First-principles data

We ran r2SCAN+rVV10 on initially bare bixbyite In2O3(111), after replacing 10.1 O per nm² by S (1.78 nm² surface cell) (remark: a rebuilt layer, which a real surface needn't reach) and found that its mean Bader charge before modification of surface In bonded to 1 S of the added atoms is 1.94 e, its mean Bader charge of surface In bonded to 1 added S, after modification is 1.84 e, its pre-modification average In–O back-bond distance (bonds that remain unbroken) at surface In sites that bind 1 added S is 2.197 Å and its d_bb(In–O), mean over intact back bonds, after modification, surface In bonded to 1 added S is 2.193 Å.
When HCl-modified α-Al2O3(0001) (15.3 molecules/nm² adsorbed on the bare surface) (1.37 nm² surface cell) is calculated with r2SCAN+rVV10 (remark: a rebuilt layer, which a real surface needn't reach), the mean Bader charge of lifted surface Al bonded to 2 Cl from the added atoms, before modification is 2.57 e, the average Bader charge after modification on lifted surface Al bonded to 2 added Cl is 2.55 e, the average pre-modification Al–O bond distance over the unbroken backbonds of lifted surface Al coordinated to 2 added Cl is 1.733 Å and the average post-modification Al–O bond distance over the unbroken backbonds of lifted surface Al coordinated to 2 added Cl is 1.815 Å.
We ran r2SCAN+rVV10 on initially bare amorphous InGaZnO4, after adsorbing 0.9 HF per nm² (1.16 nm² cell) (remark: one patch of a glass that a learned potential made) and found that its mean Bader charge before modification of surface O bonded to 1 H of the added atoms is -1.19 e, its mean Bader charge of surface O bonded to 1 added H, after modification is -1.23 e, its mean length of the intact back bonds to Ga, In before the modification (surface O bonded to 1 H of the added atoms) is 1.888 Å and its mean length of the intact back bonds to Ga, In after the modification (surface O bonded to 1 H of the added atoms) is 2.033 Å.
When the reconstructed hydroxylated (0001) surface of hexagonal La2O3 with 0.8 of its OH groups per nm² replaced by fluorine (1.20 nm² surface cell) is calculated with r2SCAN+rVV10, the mean Bader charge before modification of surface La bonded to 1 F of the added atoms is 2.15 e, the mean Bader charge of surface La bonded to 1 added F, after modification is 2.16 e, the pre-modification average La–O back-bond distance (bonds that remain unbroken) at surface La sites that bind 1 added F is 2.533 Å and the d_bb(La–O), mean over intact back bonds, after modification, surface La bonded to 1 added F is 2.528 Å.
We ran r2SCAN+rVV10 on aminated monoclinic HfO2(001), with 3.8 bridging NH2 and 3.8 bridging OH per nm², after adsorbing 3.8 HF per nm² (1.05 nm² cell) (remark: a rebuilt layer, which a real surface needn't reach; the starting surface has a lower form) and found that its mean Bader charge before modification of surface N bonded to 1 H of the added atoms is -1.33 e, its mean Bader charge of surface N bonded to 1 added H, after modification is -1.15 e, its pre-modification average N–Hf back-bond distance (bonds that remain unbroken) at surface N sites that bind 1 added H is 2.200 Å and its d_bb(N–Hf), mean over intact back bonds, after modification, surface N bonded to 1 added H is 2.372 Å.
When silicon (111), monolayer hydrogen-terminated (one H per top Si atom), after 0.9 H per nm² are replaced by fluorine (1.15 nm² surface cell) is calculated with r2SCAN+rVV10, the mean Bader charge before modification of surface Si bonded to 1 F of the added atoms is 0.67 e, the mean Bader charge of surface Si bonded to 1 added F, after modification is 0.79 e, the mean Si–Si back-bond length before modification, for back bonds that stay intact, surface Si bonded to 1 of the added F is 2.346 Å and the mean Si–Si back-bond length after modification, intact back bonds of surface Si bonded to 1 added F is 2.346 Å.
When AlN(10-10), with one F on each top Al and one H on each top N, after adsorbing 4.3 HF per nm² (0.93 nm² cell) is calculated with r2SCAN+rVV10 (remark: a rebuilt layer, which a real surface needn't reach), the mean Bader charge of lifted surface Al bonded to 2 F from the added atoms, before modification is 2.53 e, the average Bader charge after modification on lifted surface Al bonded to 2 added F is 2.61 e, the average pre-modification Al–N bond distance over the unbroken backbonds of lifted surface Al coordinated to 2 added F is 1.893 Å and the average post-modification Al–N bond distance over the unbroken backbonds of lifted surface Al coordinated to 2 added F is 1.995 Å.